Computed values

compound	system	theory	result
NH2/H-terminated AlN(10-10), with one NH2 per surface Al and one H per surface N	reaction N-AlMe(OiPr)* + NH2 → N-Al(NH2)(OiPr)* + Me (ligand's substitution by a radical; following N-H* + AlMe2(OiPr) → N-AlMe(OiPr)* + CH4; the grafted Al is bonded to one N and one NH2 of the surface), lateral cell area of 0.93 nm²	r2SCAN+rVV10	d(Al-N) of the new bond, product 1.82 angstrom
NH2/NH-terminated β-Si3N4(0001) (6.0 and 6.0 nm⁻², respectively)	reaction B-N-H* + AlCl3 → B-N-AlCl2* + HCl (next cycle's ligand exchange; following N-H* + BCl3 → N-BCl2* + HCl and then N-BCl2* + NH3 → N-BCl(NH2)* + HCl and then N-BCl(NH2)* + NH3 → N-B(NH2)2* + HCl; the grafted B is bonded to one NH of the surface), lateral cell size 1.50 nm²	r2SCAN+rVV10	d(Al–N) of the new bond in the product 1.79 angstrom